[GGA-PBEsol] Ti₃IrSi₄ in Pm, under biaxial strain of -0.8% in the (001) plane: V/N = 14.1 Å^3/atom